{"formula": "Cu2S2SeSn", "sg": "#36", "xc": "GGA-PBEsol", "remark": "without LO-TO splitting", "maximum zone-center phonon frequency (no LO-TO splitting) [1/cm]": 341}
{"formula": "Al4Co5W", "sg": "#123", "xc": "GGA-PBEsol", "remark": "without LO-TO splitting", "maximum zone-center phonon frequency (no LO-TO splitting) [1/cm]": 411}
{"formula": "Bi2Ga2Sn", "sg": "#139", "xc": "GGA-PBEsol", "remark": "without LO-TO splitting", "maximum zone-center phonon frequency (no LO-TO splitting) [1/cm]": 169}
{"formula": "In2AlPSb2", "sg": "I-4m2", "xc": "GGA-PBEsol", "remark": "without LO-TO splitting", "maximum zone-center phonon frequency (no LO-TO splitting) [1/cm]": 325}
{"formula": "AuGaZn4", "sg": "#123", "xc": "GGA-PBEsol", "remark": "without LO-TO splitting", "maximum zone-center phonon frequency (no LO-TO splitting) [1/cm]": 204}
{"formula": "Ag2ClF2", "sg": "#70", "xc": "SevenNet-l3i5 (machine-learned potential)", "remark": "without LO-TO splitting", "maximum zone-center phonon frequency (no LO-TO splitting) [1/cm]": 303}
{"formula": "AgAl5Co2Cu2", "sg": "#8", "xc": "GGA-PBEsol", "remark": "without LO-TO splitting", "maximum zone-center phonon frequency (no LO-TO splitting) [1/cm]": 397}
{"formula": "Fe4CoSi", "sg": "P4/mmm", "xc": "MACE-MPA-0 (machine-learned potential)", "remark": "without LO-TO splitting", "maximum zone-center phonon frequency (no LO-TO splitting) [1/cm]": 315}